{"compound": "Nb4O5", "space_group": "P42/nmc, No. 137", "system": "La_Nb, site fraction 1/16", "method": "GGA-PBEsol", "substitution energy E_sub [eV]": 0.34}
{"compound": "Ti4Co7Ge3Si3", "space_group": "R3m, No. 160", "system": "Au_Co (12-fold site), site fraction 1/14", "method": "GGA-PBEsol", "substitution energy E_sub [eV]": 1.79}
{"compound": "rock-salt PbTe", "system": "Nb_Pb, site fraction 1/16", "method": "HSE", "remark": "doubtful: it includes the strain energy of another functional's geometry", "substitution energy E_sub [eV]": 1.43}
{"compound": "YCuAl", "space_group": "P31m, No. 157", "system": "In_Al, site fraction 1/9", "method": "r²SCAN", "substitution energy E_sub [eV]": 0.05}
{"compound": "HfTi2VO8", "space_group": "Cm", "system": "S substituting for O (site 2 of 8), 1 in 32", "method": "r²SCAN", "remark": "doubtful", "substitution energy E_sub [eV]": 4.31}
{"compound": "monoclinic ZrO2", "space_group": "P21/c", "system": "Au substituting for Zr, 1 in 8", "method": "r²SCAN-L", "remark": "doubtful: it includes the strain energy of another functional's geometry", "substitution energy E_sub [eV]": 12.41}
{"compound": "chalcopyrite MgGeAs2", "system": "Zn_Mg, site fraction 1/8", "method": "GGA-PBEsol", "substitution energy E_sub [eV]": 0.60}
{"compound": "Pd3In", "space_group": "Pmmn, No. 59", "system": "Hg_In, site fraction 1/8", "method": "GGA-PBEsol", "substitution energy E_sub [eV]": 1.14}
{"compound": "ordered Ga0.8Al0.2Sb", "space_group": "F222, No. 22", "system": "Se_Sb (site 3 of 3), site fraction 1/15", "method": "r²SCAN+SOC", "remark": "doubtful: it includes the strain energy of another functional's geometry", "substitution energy E_sub [eV]": -0.66}
{"compound": "MnGaGe", "space_group": "P4/nmm, No. 129", "system": "Ti_Ga, site fraction 1/8", "method": "r²SCAN", "remark": "doubtful", "substitution energy E_sub [eV]": -0.44}
{"compound": "MgCd4S3Se2", "space_group": "Cm", "system": "Hg substituting for Cd (site 4 of 4), 1 in 16", "method": "TM", "remark": "doubtful: it includes the strain energy of another functional's geometry", "substitution energy E_sub [eV]": 0.94}
{"compound": "Heusler MnCo2Ge", "system": "Au_Ge, site fraction 1/8", "method": "GGA-PBEsol", "substitution energy E_sub [eV]": 1.70}
{"compound": "Hf3Zr2CN4", "space_group": "I4/mmm, No. 139", "system": "Ta_Zr, site fraction 1/10", "method": "r²SCAN", "substitution energy E_sub [eV]": 1.66}
{"compound": "Ba3SrTa2O9", "space_group": "P-3m1, No. 164", "system": "H_O (6-fold site), site fraction 1/27", "method": "MACE-MPA-0 (machine-learned potential)", "substitution energy E_sub [eV]": 4.59}
{"compound": "Nb2WAlC2", "space_group": "P3m1, No. 156", "system": "Cr_W (3-fold site), site fraction 1/8", "method": "PET-OMat-S (machine-learned potential)", "substitution energy E_sub [eV]": -0.11}
{"compound": "RhIn2S4", "space_group": "Imma, No. 74", "system": "N_S (next to 3 In and 1 Rh), site fraction 1/16", "method": "PET-OMAD-S (machine-learned potential)", "substitution energy E_sub [eV]": 1.42}
{"compound": "PtPd6Ag", "space_group": "P4/mmm, No. 123", "system": "Cu_Pt, site fraction 1/4", "method": "GGA-PBEsol", "substitution energy E_sub [eV]": -0.22}
{"compound": "BeCdZn2S4", "space_group": "Cm, No. 8", "system": "Se_S (site 1 of 8), site fraction 1/16", "method": "r²SCAN+rVV10", "remark": "doubtful: it includes the strain energy of another functional's geometry", "substitution energy E_sub [eV]": 0.50}
{"compound": "BaSrPtGe", "space_group": "R3m, No. 160", "system": "Al_Ge, site fraction 1/7", "method": "mBEEF", "remark": "doubtful: it includes the strain energy of another functional's geometry", "substitution energy E_sub [eV]": 0.42}
{"compound": "Al4Hf2ZrC6", "space_group": "R3m, No. 160", "system": "B_C (site 2 of 6), site fraction 1/24", "method": "r²SCAN+SOC", "remark": "doubtful: it includes the strain energy of another functional's geometry", "substitution energy E_sub [eV]": 2.35}
{"compound": "Hf6NiTe2", "space_group": "P31m, No. 157", "system": "Se_Te, site fraction 1/6", "method": "MACE-MPA-0 (machine-learned potential)", "substitution energy E_sub [eV]": -0.50}
{"compound": "CuAl2O4", "space_group": "I41/amd, No. 141", "system": "Mg_Cu, site fraction 1/4", "method": "SCAN+rVV10", "remark": "doubtful: it includes the strain energy of another functional's geometry", "substitution energy E_sub [eV]": -5.46}
{"compound": "SrNi2Si2N", "space_group": "I4/mmm, No. 139", "system": "Ca_Sr, site fraction 1/5", "method": "HSE", "substitution energy E_sub [eV]": -0.09}
{"compound": "CuAlSTe", "space_group": "I212121, No. 24", "system": "As_S, site fraction 1/8", "method": "SOGGA11", "remark": "doubtful: it includes the strain energy of another functional's geometry", "substitution energy E_sub [eV]": 1.30}
{"compound": "wolframite-type GaTaO4", "system": "H_O (next to 2 Ga and 1 Ta), site fraction 1/16", "method": "GGA-PBEsol", "substitution energy E_sub [eV]": 5.30}
{"compound": "Mg2Ir2Si", "space_group": "C2/m", "system": "Ag substituting for Ir, 1 in 12", "method": "OFR2", "substitution energy E_sub [eV]": 1.79}
{"compound": "BeZnSe2", "space_group": "P-4m2, No. 115", "system": "S_Se, site fraction 1/16", "method": "PET-OMat-S (machine-learned potential)", "substitution energy E_sub [eV]": -0.30}
{"compound": "ordered ZrS1.5Se0.5", "space_group": "C2/m, No. 12", "system": "Te_Se, site fraction 1/6", "method": "rVV10", "substitution energy E_sub [eV]": 0.82}
{"compound": "W2Mo4C5Si", "space_group": "P3m1, No. 156", "system": "Ga_Si, site fraction 1/4", "method": "GGA-PBEsol", "substitution energy E_sub [eV]": 0.22}
{"compound": "WRh3", "space_group": "P63/mmc, No. 194", "system": "Cr_W, site fraction 1/6", "method": "GGA-PBEsol", "substitution energy E_sub [eV]": 0.81}
{"compound": "NaNb3O8", "space_group": "Pmmn, No. 59", "system": "Hf_Nb (4-fold site), site fraction 1/12", "method": "HSE", "substitution energy E_sub [eV]": 0.84}
{"compound": "M'-YTaO4", "space_group": "P2/c, No. 13", "system": "Rh_Y, site fraction 1/4", "method": "LDA", "remark": "doubtful: it includes the strain energy of another functional's geometry", "substitution energy E_sub [eV]": 9.28}